Simulation summary

## Nb on W's site beside C on S's site in free-standing monolayer 2H-WS2
hybrid DFT (HSE06) results
remark: such sites, shapes and spins missed their lab check
Nb Bader charge, charge state -1: 1.72 e
shortest C–W interatomic distance at charge -1: 2.01 Å
C Bader charge, charge state -1: -1.05 e
M_tot (spin only, q = -2): 1 μ_B
shortest Nb–C interatomic distance at charge -2: 2.09 Å
Nb Bader charge, charge state -2: 1.72 e